First-principles data

| Compound | Space group | Theory | DOS within ~0.4 eV of E_F [states/eV per atom] | Spin polarisation near the Fermi level [%] | Maximum local spin moment [Bohr magnetons] |
|---|---|---|---|---|---|
| Pt2Eu3 | R-3 | DFT-PBEsol | 4.398 | 91.33 | 6.685 |